DFT results

Cu₃Ti₃S₈ [R3̄m], Ti_Cu× defect (4-fold site), 28-atom simulation cell, with respect to the elemental phases
functional: r2SCAN
formation energy: -1.9 eV